1. hexagonal AlV2C in P6_3/mmc, vacancy-mediated migration of calcium, replacing aluminum, with an aluminum-site vacancy as its partner: RPBE on r2SCAN geometries (remark: not checked against measurements) solute-vacancy binding energy (positive if they attract) 0.11 eV
2. NbSi2 in P6222, Pt migration by the vacancy mechanism, on Nb's site, paired with a vacancy of Nb: r2SCAN (remark: not checked against measurements) solute-vacancy binding energy (positive if they attract) 0.43 eV